Simulation summary

DFT-r2SCAN predicts that CuNbO3 (R-3c) has an E_f of -2.10 eV atom⁻¹.
DFT-r2SCAN predicts that K3CdF6 (P21/c) has an E_f of -2.53 eV atom⁻¹.
DFT-r2SCAN gives antiperovskite Lu₃AlC (Pm3̄m, no. 221) an E_f of -0.58 eV atom⁻¹.
DFT-r2SCAN gives Zr₄AgN₂ (Cmcm, no. 63) an E_f of -1.16 eV atom⁻¹.
DFT-r2SCAN gives TiCoNi₂ (Amm2, no. 38) an E_f of -0.34 eV atom⁻¹.
r2SCAN+rVV10 predicts that C16H14FeN6S4 (P-1) has an E_f of -0.01 eV atom⁻¹.
r2SCAN+rVV10 gives K₉BiP₄S₁₆ (P2₁2₁2, no. 18) an E_f of -1.05 eV atom⁻¹.
DFT-r2SCAN gives AgInSn₃ (C2/m, no. 12) an E_f of 0.14 eV atom⁻¹.
DFT-r2SCAN gives CeNF (R3̄m, no. 166) an E_f of -2.83 eV atom⁻¹.
DFT-r2SCAN predicts that Ba₂Ag₅In₅ (Pmmm, no. 47) has an E_f of -0.27 eV atom⁻¹.
DFT-r2SCAN gives ZrFe4Pd (F-43m) an E_f of -0.16 eV atom⁻¹.
DFT-r2SCAN predicts that Li4PdIrO6 (C2) has an E_f of -1.49 eV atom⁻¹.
r2SCAN+U gives MnTi₅(PO₄)₆ (P1, no. 1) an E_f of -2.77 eV atom⁻¹.
r2SCAN+rVV10 gives C₁₂H₁₂BIN₈Pb (P1̄, no. 2) an E_f of -0.12 eV atom⁻¹.
r2SCAN+rVV10 gives C₁₃H₇Cl₂FO₂ (P2₁, no. 4) an E_f of -0.24 eV atom⁻¹.
DFT-r2SCAN gives TaRhPd (Cmcm, no. 63) an E_f of -0.54 eV atom⁻¹.
DFT-r2SCAN gives NiV₂Te₄ (C2/m, no. 12) an E_f of -0.42 eV atom⁻¹.
DFT-r2SCAN predicts that LaIrAsO (P4/nmm, no. 129) has an E_f of -2.05 eV atom⁻¹.
r2SCAN+U gives MgTi3V5O16 (P1) an E_f of -2.76 eV atom⁻¹.
r2SCAN+U+rVV10 predicts that Mn(OH)F (R3m, no. 160) has an E_f of -2.03 eV atom⁻¹.
DFT-r2SCAN gives Ni₅PtSn₂ (I4/mmm, no. 139) an E_f of -0.18 eV atom⁻¹.
DFT-r2SCAN predicts that Sc₂ZrO (Cmmm, no. 65) has an E_f of -1.57 eV atom⁻¹.
r2SCAN+rVV10 gives C₁₆H₁₃BrN₂O₃ (Cc, no. 9) an E_f of -0.15 eV atom⁻¹.
DFT-r2SCAN gives Ta₆NbRu₃ (P2₁/m, no. 11) an E_f of -0.32 eV atom⁻¹.
DFT-r2SCAN predicts that Ta₂Ru₅Ge (Pbam, no. 55) has an E_f of -0.40 eV atom⁻¹.
DFT-r2SCAN gives TiTaNbMo (Imm2) an E_f of -0.08 eV atom⁻¹.
DFT-r2SCAN predicts that Sc₄Bi₂PSe (P2/m, no. 10) has an E_f of -1.27 eV atom⁻¹.
r2SCAN+rVV10 predicts that TlZrS₂Cl (P2₁/m, no. 11) has an E_f of -1.56 eV atom⁻¹.
DFT-r2SCAN gives Ba₃Ag₃Zn₈ (Immm, no. 71) an E_f of -0.17 eV atom⁻¹.
r2SCAN+rVV10 gives C₂₀H₁₀F₄I₂N₄ (P1̄, no. 2) an E_f of -0.10 eV atom⁻¹.
DFT-r2SCAN gives RbKRuF₆ (P312, no. 149) an E_f of -2.55 eV atom⁻¹.
r2SCAN+rVV10 predicts that C₂₄H₁₆F₄I₂N₂ (P1̄, no. 2) has an E_f of -0.14 eV atom⁻¹.